First-principles data

a-HfO<sub>2</sub> with a surface OH coverage of 6.7 per nm², reaction HfCl4 → HfCl3* + Cl* at a full inhibitor layer of hexafluoroacetylacetone (enol) (bound by Hhfac + OH* → C5HO2F6* + H2O; 2.5 per nm²), less one molecule per cell,, 1.19 nm² supercell | r2SCAN+rVV10 (remark: one patch of a glass that a learned potential made; the reference layer relaxed to a lower form) | reacting Hf-O distance at the transition state: 2.17 Å | reacting Cl-Hf distance at the transition state (shorter of two): 2.55 Å | reacting Cl-Hf distance at the transition state (longer of two): 3.53 Å